First-principles data

According to LAK, Pt-site Pb in B1 Pt2 (space group P63/mmc, No. 194) (on 1 of 16 sublattice sites) (remark: doubtful: it includes the strain energy of another functional's geometry) has a substitution energy of 0.92 eV.

According to HSE06, Co substituting for Fe in HfFeAl5 (space group P4/mmm) (1 in 4) has a substitution energy of -1.35 eV.

At the PBEsol level, Mo-site Cr in Ge4 Mo1 Nb1 (space group C2/m, No. 12) (on 1 of 6 sublattice sites) shows a substitution energy of 0.84 eV.

At the MACE-MPA-0 (machine-learned potential) level, Se-site P in Al2 Se4 Zn1 (space group I41/amd, No. 141) (on 1 of 32 sublattice sites) shows a substitution energy of 1.45 eV.

According to r²SCAN, In substituting for Ir in NbIr3 (space group Pm-3m) (1 in 24) has a substitution energy of 1.58 eV.

At the r²SCAN level, Mg substituting for Co in CoNiSi (space group Pnma) (1 in 8) shows a substitution energy of 0.37 eV.

At the SevenNet-0 (machine-learned potential) level, Re substituting for Si in Co2HfSi2 (space group I4/mmm) (1 in 10) shows a substitution energy of 2.24 eV.

According to PBEsol, O-site N (site 3 of 4) in B4 O7 Sr1 (space group Pmn21, No. 31) (on 1 of 28 sublattice sites) (remark: doubtful: the cell isn't fully relaxed) has a substitution energy of 5.17 eV.

At the PBEsol level, Sn-site In in ordered Pb4SnS2.5Se2.5 (space group P-1, No. 2) (on 1 of 4 sublattice sites) shows a substitution energy of 0.27 eV.

According to r²SCAN, Ge substituting for In in ErCu2In (space group Fm-3m) (1 in 8) has a substitution energy of 0.21 eV.

According to PBEsol, Cd-site Mn (site 1 of 5) in Cd5 Hg1 S3 Se3 (space group P3m1, No. 156) (on 1 of 15 sublattice sites) has a substitution energy of 0.52 eV.

According to LDA, Si-site Ni in Ir2 Si1 (space group Pnma, No. 62) (on 1 of 8 sublattice sites) (remark: doubtful: it includes the strain energy of another functional's geometry) has a substitution energy of 2.10 eV.